Computed values

compound	case	functional	closest nonbonded contact between adsorbate I and surface O [angstrom]	largest adsorption-induced change in I-C bond length [angstrom]	largest adsorption-induced change in C-H bond length [angstrom]	largest change in C-C bond length on adsorption [angstrom]
EtI adsorbed on bare α-MoO3(010)	undissociated, 0.77 molecules/nm²	r2SCAN+rVV10	3.40	0.007	0.005	0.000